First-principles data

mBJ predicts that KNaPtAs2 [#14] has a computed excess of the least direct gap over the band gap in mBJ of 0.56 eV.
mBJ gives Li2ThN2 [#164] a computed excess of the least direct gap over the band gap in mBJ of 0.13 eV.